DFT results

Q: What does HSE give for Ir on In's site in InAl3As4 [P-43m] (an ordered alloy)?
A: The emission width at 300 K (hole capture at charge -1) is 0.26 eV.

Task: estimate the HSE result for Al-site Pd (Pd(Al)) in Al3YN4 [Cm, #8] (ordered compound, not a random alloy, Wyckoff site 2a, 4 × N at d_avg = 1.95 Å).
Answer: emission width at 300 K (electron capture at charge 0) 0.56 eV

Q: What does HSE give for O-site N (N(O)) in rhombohedral AlLaO3 (remark: not checked against measurements)?
A: The emission width at 300 K (electron capture at charge 0) is 0.66 eV.

Task: estimate the DD-RSH-CAM result for Mg-site P (P(Mg)) in ordered Mg0.125Zn0.875Se [F-43m, #216] (ordered phase of the alloy).
Answer: emission width at 300 K (hole capture at charge 0) 0.51 eV

Task: estimate the DD-RSH-CAM result for the Co interstitial (Co(i)) in Si2CN4 [Aea2, #41] (remark: a lower state may be missing; this method missed its lab check on levels).
Answer: emission width at 300 K (electron capture at charge +2) 0.71 eV

Q: What does HSE give for As-site vanadium in monoclinic As2Se3 [P2_1/c, #14] (4e Wyckoff site, 3 Se neighbours, mean distance 2.42 Å) (remark: this method missed its lab check on levels)?
A: The emission width at 300 K (hole capture at charge -1) is 0.30 eV.

Task: estimate the DD-RSH-CAM result for Y-site Pt (Pt(Y)) in trigonal YOF.
Answer: emission width at 300 K (electron capture at charge 0) 0.78 eV

Q: What does HSE give for cerium replacing lead in tetragonal perovskite PbTiO₃ (remark: not checked against measurements)?
A: The emission width at 300 K (electron capture at charge +2) is 0.69 eV.

Q: What does DD-RSH-CAM give for Mg-site Ir (Ir(Mg)) in ordered Mg0.75Cd0.25Te [P-43m, #215] (ordered phase of the alloy)?
A: The emission width at 300 K (hole capture at charge -1) is 0.32 eV.